Q: What does r2SCAN give for Ni3Al (Pm-3m) (L1₂, sheared along [11-2] on (111), normal and other shear stresses relaxed) (remark: past the first instability in PBEsol)?
A: The true shear stress at a shear strain of 14% is 5.58 GPa, the true shear stress at a shear strain of 15.2% is 5.62 GPa, the true shear stress at a shear strain of 17.5% is 5.50 GPa and the true shear stress at a shear strain of 21% is 4.92 GPa.